Calculated properties

Q: What does SOGGA give for MgRh4ZnGa2 in P4/mmm (P4/mmm-ordered, unlike-pair fraction 33%) (remark: doubtful: it includes the strain energy of another functional's geometry)?
A: The configurational energy relative to the ordered P4/mmm structure containing 100% unlike pairs is 13.43 meV atom⁻¹.

Q: What does PET-OMat-S (machine-learned potential) give for Ti2Co4GaAl in P4/mmm (P4/mmm-ordered, unlike-pair fraction 33%)?
A: The configurational energy relative to the ordered P4/mmm structure containing 100% unlike pairs is 88.20 meV atom⁻¹.

Q: What does SCAN give for Ru2CoNiAl4 in I-4m2 (remark: doubtful: it includes the strain energy of another functional's geometry)?
A: The configurational energy relative to the ordered P4/mmm structure containing 100% unlike pairs is 26.61 meV atom⁻¹.

Q: What does WC give for Sr4CuAuAs2 in I4mm (remark: doubtful: it includes the strain energy of another functional's geometry)?
A: The configurational energy relative to the ordered P4/mmm structure containing 100% unlike pairs is 62.13 meV atom⁻¹.